Calculations on the band of the bend of SiH bonded to three Si (4 modes per cell) at the reacting site after the step SiHCl3(g) → SiHCl2* + Cl* (at two bonded surface atoms (bare Ge and bare Ge)) on Si(110) slab with H atoms on the remaining surface sites (1.3 nm² cell) with GGA-PBEsol (remark: not checked against measurements; the product may have lower forms) yield an infrared band strength per cell for out-of-plane polarisation of 0.7 km/mol. With GGA-PBEsol, we obtain for the band of the Si-O stretch of OH bonded to Si (mixed with the motion of the slab's own bonds; bend of OH bonded to Si; the higher in wavenumber of 2 such; 6 modes per cell) at the reacting site after the step Hf-O-H* + ZrCl4 → Hf-O-ZrCl3* + HCl (earlier: HfCl4 binds at O-H and loses Cl as HCl, then H2O replaces the grafted group's Cl with OH, releasing HCl (three times)) on hydroxylated α-cristobalite SiO2(101) (single silanols, 4.9 OH/nm²) (1.6 nm² cell) (remark: not checked against measurements; the product may have lower forms; rough, from few k-points) an integrated IR absorption intensity per cell, summed over both in-plane polarisations of 300 km/mol.